## NiCu₂Au (P4/mmm)
r²SCAN results
colour CIELAB (L*): 84
colour CIELAB (a*): 0.00
colour CIELAB (b*): 5
colour CIELAB (C*): 5

## CaAs₂ (Cmcm)
r²SCAN results
colour CIELAB (L*): 79
colour CIELAB (a*): 0.00
colour CIELAB (b*): 15
colour CIELAB (C*): 15

## LaPt2In2 (I4/mmm)
r²SCAN results
colour CIELAB (L*): 69
colour CIELAB (a*): 11
colour CIELAB (b*): -5
colour CIELAB (C*): 12

## LaPd₂Si₃ (I4/mmm)
r²SCAN results
colour CIELAB (L*): 74
colour CIELAB (a*): 1
colour CIELAB (b*): 2
colour CIELAB (C*): 2

## BaMgGa₃ (Cmcm)
r²SCAN results
colour CIELAB (L*): 75
colour CIELAB (a*): 2
colour CIELAB (b*): -4
colour CIELAB (C*): 5

## Sc₅Au₄Al (P4/mmm)
r²SCAN results
colour CIELAB (L*): 71
colour CIELAB (a*): 6
colour CIELAB (b*): 7
colour CIELAB (C*): 9

## Ba₂Pd₆AuGe (C2/m)
r²SCAN results
colour CIELAB (L*): 77
colour CIELAB (a*): 0.00
colour CIELAB (b*): 0.00
colour CIELAB (C*): 0.00

## Y₄PdSe₃ (Cmmm)
r²SCAN results
colour CIELAB (L*): 62
colour CIELAB (a*): 1
colour CIELAB (b*): 3
colour CIELAB (C*): 3

## Co2MnGe (P4/mmm)
r²SCAN results
colour CIELAB (L*): 75
colour CIELAB (a*): 0.00
colour CIELAB (b*): -5
colour CIELAB (C*): 5

## In7GaBi4 (C2/m)
r2SCAN+rVV10 results
colour CIELAB (L*): 86
colour CIELAB (a*): 2
colour CIELAB (b*): 1
colour CIELAB (C*): 2

## WPdAu (P4/nmm)
r²SCAN results
colour CIELAB (L*): 82
colour CIELAB (a*): 3
colour CIELAB (b*): 4
colour CIELAB (C*): 5

## EuNiH₃ (Pm3̄m)
r²SCAN results
colour CIELAB (L*): 59
colour CIELAB (a*): -3
colour CIELAB (b*): -4
colour CIELAB (C*): 6